According to r2SCAN meta-GGA, monoclinic O5 Ru1 Y2 [#12] has a formation energy from the elements of -2.88 eV per atom.
According to HSE06 hybrid DFT, tetragonal O4 Re1 Sr2 [#85] has a calculated band gap of 2.05 eV.
At the r²SCAN+U level, triclinic Er1 Ni2 O5 Sc1 [#2] shows a calculated density of 7.16 g/cc and an energy above the convex hull of competing phases of 41 meV atom⁻¹.
According to r2SCAN meta-GGA, hexagonal Ga2 Ge1 Ni3 [#187] has a formation energy from the elements of -0.37 eV per atom.
At the r2SCAN meta-GGA level, triclinic Ag2 Nb1 O3 [#2] shows a formation energy from the elements of -1.73 eV per atom.
At the r2SCAN meta-GGA level, a (112)-oriented surface of tetragonal Ti1 W7 [#123] shows a work function φ of 4.81 eV.
According to r2SCAN meta-GGA, CrNiSi2 [R3] (remark: the magnetic order is undecided) has a net magnetization of 0.23 μB/atom.
According to r2SCAN meta-GGA, GaNbWO6 [P42nm] has a calculated density of 7.50 g/cc, an energy above the convex hull of competing phases of 36 meV atom⁻¹ and a cohesive energy Ec of 6.18 eV per atom.
According to r²SCANh, orthorhombic Ga1 Li1 Te2 [#33] has a formation energy from the elements of -0.78 eV per atom.
At the PBEsol+DMFT at 600 K with a fixed double counting level, rhombohedral C3 Cr4 Nb1 [#166] (double counting: fixed, bands: pbesol, kelvin: 600) shows a percentage of magnetic-ion-derived states at the poorer edge of the DMFT gap Eg, reported as 0 if Eg is zero or set by a wide band of 0.00 %.
At the PET-OMat, harmonic, on a structure that the potential relaxed and DFT didn't level, monoclinic Er1 O5 Sb1 Zr1 [#13] shows a lowest Γ-point optical phonon frequency from a machine-learned potential (negative if imaginary) of 10 cm⁻¹, a maximum phonon frequency at Γ from a machine-learned interatomic potential (no NAC) of 697 cm⁻¹, a lowest vibrational wavenumber among modes that double the unit cell (machine-learned force field, negative when imaginary) of -9 cm⁻¹ and an upper limit of the phonon spectrum predicted by an ML potential of 715 cm⁻¹.
According to PBEsol+DMFT at 600 K with a fixed double counting, hexagonal Co2 Cr1 Ge1 [#194] (double counting: fixed, bands: pbesol, kelvin: 600) has a percentage of magnetic-ion-derived states at the poorer edge of the DMFT gap Eg, reported as 0 if Eg is zero or set by a wide band of 0.00 %.